- Hg$_3$Se$_2$F$_2$ (space group #199): r2SCAN+D4 formation enthalpy -0.9 eV/atom
- LuFe$_2$SiC (space group #63): r2SCAN mean atomic volume 13 Å3/atom
- Sc$_3$Zr$_2$Sn$_3$ (space group #193): r2SCAN mean atomic volume 23 Å3/atom
- Na$_5$LiO$_3$ (space group #164): r2SCAN formation enthalpy -1.4 eV/atom
- YFe$_4$B$_{12}$ (space group #71), spin-unpolarized: r2SCAN mean atomic volume 10 Å3/atom
- Mg$_2$ZnS$_3$ (space group #164): r2SCAN+rVV10 calculated bandgap energy 2.1 eV
- KFeAs (space group P4/nmm): r2SCAN formation enthalpy -0.4 eV/atom
- Li$_4$P$_2$Se$_6$ (space group #12): r2SCAN+D4 total magnetic moment per atom 0.0 μ_B/atom
- ThPt$_6$B$_3$ (space group #187): r2SCAN mean atomic volume 16 Å3/atom
- CaAu$_5$In (space group #119): r2SCAN total magnetic moment per atom 0.0 μ_B/atom
- SrPdSi (space group #198): PBE density 5.22 g/cm^3, decomposition energy ΔE$_d$ (compound minus competing phases) -69 meV per atom, E$_{coh}$ 4.05 eV/atom, DOS(E$_F$) 0.22 per eV per atom
- FeWO$_4$Br (space group #44): r2SCAN+U+rVV10 formation enthalpy -1.7 eV/atom
- Pb$_2$Cl$_3$F (space group #5): HSE06 formation enthalpy -1.5 eV/atom
- KBaCu$_2$S$_4$ (space group #38): r2SCAN highest magnetic moment on any atom 0.17 μ_B, μ$_{0M}$ 0.00 T, abs((N_↑ − N_↓)/(N_↑ + N_↓)) at E$_F$ 0.0 %, energy advantage of parallel spin alignment over the best alternative arrangement -1 meV per magnetic atom
- KAu2Zn2Ga (space group Cmmm): r2SCAN formation enthalpy -0.2 eV/atom
- Ac2PdTe4 (space group P4/mmm): HSE06 calculated bandgap energy 0.3 eV
- Li3Co2(PO4)(P2O7) (space group P1), element: Li: r2SCAN+U energy above the convex hull with all lithium removed 89 meV per atom
- Lu$_6$PtI$_{10}$ (space group #2): r2SCAN+rVV10 formation enthalpy -1.4 eV/atom
- V$_5$Ge$_3$ (space group #140), spin-unpolarized: r2SCAN formation enthalpy -0.4 eV/atom; vs experimental value: V5Ge3 (tetragonal, I4/mcm): formation enthalpy -331.8 kJ/mol (298 K)
- HgAu2S2 (space group C2/m): r2SCAN+rVV10, under hydrostatic pressure B (hydrostatic compression) 32 GPa
- SrRuSi3 (space group I4mm): PBE formation enthalpy -0.4 eV/atom
- karrooite (magnesium dititanate) (space group #63): r2SCAN density 3.66 g/cm^3, decomposition energy ΔE$_d$ (compound minus competing phases) -2 meV per atom, E$_{coh}$ 6.44 eV/atom; vs experimental value: density 3.58 g/cm³
- cubic Mn$_3$Sb: PBE calculated bandgap energy 0.0 eV
- MnV$_2$N$_3$ (space group #189), spin-unpolarized: r2SCAN density 6.70 g/cm^3, E$_{coh}$ 5.39 eV/atom, DOS(E$_F$) 0.671 per eV per atom